DFT results

## Cs4RbF6 (R-3c)
r2SCAN results
average net Bader charge per Cs atom: 0.92 e
average net Bader charge per Rb atom: 0.88 e
average net Bader charge per F atom: -0.76 e

## Hf2ZrNi9 (P4/mmm)
r2SCAN results
DOS at EF with SOC: 0.15 per eV per atom
cohesive energy Ec including the spin-orbit interaction: 5.34 eV atom⁻¹

## Hf4MnCu (P4/mmm)
r2SCAN results
number of electrons in occupied 5d states per Hf atom: 3.2
Hf 5d-band center vs. EF (occupied states): -1.75 eV
number of electrons in occupied 3d states per Mn atom: 5.5
Mn 3d-band center vs. EF (occupied states): -2.79 eV
number of electrons in occupied 3d states per Cu atom: 9.6
Cu 3d-band center vs. EF (occupied states): -3.54 eV

## Ag8Zn4Bi (I4/mmm)
r2SCAN results
number of electrons in occupied 4d states per Ag atom: 9.9
Ag 4d-band center vs. EF (occupied states): -5.00 eV
number of electrons in occupied 3d states per Zn atom: 10
Zn 3d-band center vs. EF (occupied states): -7.74 eV
number of electrons in occupied 6s states per Bi atom: 2.0
Bi 6s-band center vs. EF (occupied states): -10.95 eV

## AgGa (Pmmn)
r2SCAN results
optical absorption per unit volume of a small spherical particle in water between 400 and 700 nm: 8.5 μm²/μm³
optical absorption per unit volume of a small spherical particle in water between 700 and 1350 nm: 2.3 μm²/μm³

## Na7BiO6 (C2/m)
HSE06 results
calculated bandgap: 2.76 eV

## Ta2NiSi (Amm2)
r2SCAN results
DOS at EF with SOC: 0.69 per eV per atom
cohesive energy Ec including the spin-orbit interaction: 6.58 eV atom⁻¹

## C13H14FNO2S2Si (P-1)
r²SCAN+rVV10 results
⟨V_Bader⟩(F): 15.4 Å3

## Zr5PdBi3 (P63/mcm)
r2SCAN results
elastic shear modulus: 52.5 GPa
Young's modulus (Y): 136 GPa
Poisson's ratio σ: 0.30
density: 9.84 g/cc
modulus of hydrostatic compression: 112 GPa
Ranganathan–Ostoja-Starzewski anisotropy index: 0.24

## YbRe2 (P63/mmc)
r2SCAN results
modulus of the Yb atomic spin moment with SO coupling: 0.26 μB

## FrPbCl3 (P4/mbm)
r²SCAN+rVV10 results
nearest-neighbour Pb–Cl distance: 2.84 Å
nearest-neighbour Fr–Cl distance: 3.62 Å

## Na2TmSbS4 (P2/m)
r2SCAN results
remark: 4f levels left out
distance to the convex hull: 29 meV atom⁻¹
density: 4.31 g/cc
E_form (SOC): -1.446 eV atom⁻¹

## K2CaCu2Br6 (C2/m)
r²SCAN+rVV10 shifted to the HSE06 gap results
lowest photon energy with direct absorption coefficient α_dir ≥ 1 μm⁻¹: 3.93 eV
calculated excess of the optical onset over the energy gap: 0.27 eV
lowest photon energy with direct absorption coefficient α_dir ≥ 10 μm⁻¹: 4.43 eV
direct contribution to the absorption coefficient at 589 nm: 0.00 per μm
photovoltaic efficiency limit of a 0.5 μm film from direct optical transitions: 0.1 %

## NaCeSn2Cl8 (P-1)
r²SCAN+U results
modulus of the Ce atomic spin moment with SO coupling: 0.98 μB
total spin magnetization with SOC: 0.99 μB per formula unit

## CdO (P63mc)
r2SCAN results
electron effective mass in the ab plane: 0.054 m_0
electron effective mass me* along the c direction: 0.069 m_0
measured: CdO (Fm-3m): electron mass = 0.3 m_e, electron mass = 0.14 m_e

## Cs4OBrF (P21/m)
r²SCAN+rVV10 results
volume per atom: 35.0 A^3/atom

## ErFe5P3 (Pnma)
r2SCAN results
DOS at the Fermi level: 0.46 per eV per atom

## Ag6InSb (Pmm2)
r2SCAN results
number of electrons in occupied 4d states per Ag atom: 9.8
Ag 4d-band center vs. EF (occupied states): -5.02 eV
number of electrons in occupied 5s states per In atom: 1.4
In 5s-band center vs. EF (occupied states): -5.93 eV
number of electrons in occupied 5p states per In atom: 2.7
In 5p-band center vs. EF (occupied states): -3.09 eV

## PaRuAsH (P4/nmm)
r2SCAN results
Pa 6d PDOS at EF (states/eV/Pa atom): 0.43
Pa 5f PDOS at EF (states/eV/Pa atom): 1.39
Ru 4d PDOS at EF (states/eV/Ru atom): 0.47
As 4s PDOS at EF (states/eV/As atom): 0.012
As 4p PDOS at EF (states/eV/As atom): 0.13
H 1s PDOS at EF (states/eV/H atom): 0.007

## La3YCu4 (P4/mmm)
r2SCAN results
real part of the relative permittivity at 633 nm: -2.3
imaginary part of the dielectric function at 633 nm: 12

## YScCuAg (P4mm)
r2SCAN results
nearest-neighbour Sc–Cu distance: 2.80 Å
nearest-neighbour Sc–Ag distance: 2.93 Å
nearest-neighbour Y–Cu distance: 3.04 Å

## Ti6WFe5 (Immm)
r2SCAN results
maximum ρλ over the transport axes: 12.0 ×10⁻¹⁶ Ω m²
current spin polarization: -17 %

## K3Pm3US8 (R-3m)
r²SCAN+rVV10 results
volume per atom: 28.7 A^3/atom

## C8H24Cl2N2Si4 (P21/c)
r²SCAN+rVV10 results
nearest-neighbour H–C distance: 1.09 Å
nearest-neighbour N–Si distance: 1.70 Å
nearest-neighbour Si–Cl distance: 2.11 Å